Calculated properties

Formula  Symmetry  Case  Method  Remark  Result
Ag₅Al₃  R3m  (11-20) slab, 5.8 Å slab  DFT-r2SCAN  -  electronic density of states near the Fermi level (within about 0.2 eV) 0.261 states/eV per atom
Cu₃SbS₄  P-43m  substitutional platinum on the copper site (Pt_Cu), 1 in every 12 substituted  vdW-DF2  doubtful: it includes the strain energy of another functional's geometry  ΔE_sub 1.1 eV
ordered Mg₀.₂₅Zn₀.₇₅Se₀.₇₅Te₀.₂₅  R3m  (11-20) slab, 6.2 Å slab  DFT-HSE06  doubtful: the k-points may have missed a band edge, or a crossing of bands  theoretical electronic band gap 2.9 eV
EuCuOSe  P4/nmm  (100) slab, 5.9 Å slab  DFT-HSE06  doubtful: it includes the strain energy of another functional's geometry  E_surf 0.9 J/m²
Ba2Pd4CuSn3  P-4m2  -  DFT-r2SCAN  -  electronic density of states near the Fermi level (within about 0.4 eV) 0.545 states/eV per atom
Sc₃Zr₂Co₂  C2/m  -  DFT-PBEsol  -  ΔH_f -0.2 eV atom⁻¹
Ti₂V₁₀CrMo₃  Pmmm  -  PET-OMat-S (machine-learned potential)  -  ΔH_f 0.0 eV atom⁻¹
TiSiC₂  P-4m2  neutral titanium antisite on the silicon site (Ti_Si), supercell of 32 atoms  DFT-HSE06  -  theoretical widest band gap in the vicinity of the Fermi level 1.308 eV; theoretical gap between the highest occupied and lowest unoccupied levels 1.308 eV
ordered Cd₀.₈Zn₀.₂S  Imm2  -  DFT-HSE06  -  ΔH_f -0.8 eV atom⁻¹
ordered Sn₀.₅Ge₀.₅Se₂  Pc  -  DFT-PBEsol  doubtful: it relaxed to a cell whose proportions differ from the given one's by over 8%  theoretical widest band gap in the vicinity of the Fermi level 1.218 eV; theoretical gap between the highest occupied and lowest unoccupied levels 1.218 eV
LiSbF₆  R-3  (10-10) slab, 4.5 Å slab  DFT (LDA)  -  theoretical electronic band gap 1.2 eV
GaAl4P2As3  R3m  -  DFT-PBEsol  -  static dielectric constant 12
Sc₅SbSe₄  Immm  (100) slab, 11.0 Å slab  DFT (LDA)  -  electronic density of states near the Fermi level (within about 0.2 eV) 0.651 states/eV per atom
Zr₃AlN  -  (110) slab, thickness ~10 Å, Ga replacing the outermost Al atoms  DFT-r2SCAN  -  electronic density of states near the Fermi level (within about 0.2 eV) 0.781 states/eV per atom
TaW₃SSe₇  Pm  neutral native selenium interstitial (Seᵢ), supercell of 24 atoms  rev-vdW-DF2  doubtful: the cells may differ in a second way, such as a distortion that only some of them made, so their differences needn't come from the stated change  electronic density of states near the Fermi level (within about 0.4 eV) 0.251 states/eV per atom
Zr2Ti3NbN6  P3m1  Bi substituting for Zr (site 1 of 2), 1 in 8  DFT-r2SCAN  -  lattice parameter a 3.104 Å; lattice parameter c 15.43 Å; mean dopant–neighbour distance over the 6 closest atoms 2.417 Å; relative variation of the volume per atom 1.724 %